First-principles data

hybrid DFT (HSE06) run on F6 Ge1 Ti1 in P1 finished: calculated minimum direct energy gap = 4.77 eV, calculated electronic band gap E_g with SOC included = 4.76 eV
DFT (r2SCAN) run on Ba4Sr3IClF12 in P-6 finished: calculated minimum direct energy gap = 5.83 eV
hybrid DFT (HSE06) run on Br4 F2 Hf3 Mo4 N6 S8 Zr3 in P1 finished: calculated minimum direct energy gap = 2.24 eV
DFT (r2SCAN) run on Li2 O2 Sr1 in Pnma finished: calculated minimum direct energy gap = 4.74 eV
hybrid DFT (HSE06) run on La1 Sb1 Sr3 Te3 in P4/mmm finished: calculated minimum direct energy gap = 0.65 eV
hybrid DFT (HSE06) run on Ba2 In2 Se5 in Pbca finished: calculated minimum direct energy gap = 2.36 eV
DFT (r2SCAN) run on 2H delafossite AgAlO₂ finished: calculated minimum direct energy gap = 3.00 eV, calculated electronic band gap E_g with SOC included = 1.89 eV; vs measured: AgAlO2 (orthorhombic β, Pna21): band gap = 2.95 eV
hybrid DFT (HSE06) run on Cu4ZrTe4 in I-42m finished: calculated minimum direct energy gap = 2.18 eV
hybrid DFT (HSE06) run on Br1 Cl3 Pt2 in Cmc2₁ finished: calculated minimum direct energy gap = 2.52 eV, ρ = 5.03 g/cm^3
hybrid DFT (HSE06) run on TiV2O7 in Pa-3 finished: calculated minimum direct energy gap = 3.45 eV
hybrid DFT (HSE06) run on Ca2 Cl3 F1 I1 Li1 in P-1 finished: calculated minimum direct energy gap = 6.14 eV
hybrid DFT (HSE06) run on Te4O9 in R-3 finished: calculated minimum direct energy gap = 3.80 eV, calculated electronic band gap E_g with SOC included = 3.60 eV
hybrid DFT (HSE06) run on NiTiF8 in C2 finished: calculated minimum direct energy gap = 3.58 eV
hybrid DFT (HSE06) run on α-Ga₂O₃ in R-3c finished: calculated minimum direct energy gap = 4.87 eV; vs measured: smallest direct gap = 5.3 eV (α (corundum))
hybrid DFT (HSE06) run on B2 Be2 O5 in P2₁ finished: calculated minimum direct energy gap = 10.45 eV, ρ = 3.13 g/cm^3, E_compound − E_competing phases = 32 meV/atom
hybrid DFT (HSE06) run on Cu1 Li1 P2 S6 in P4₂/m finished: calculated minimum direct energy gap = 2.81 eV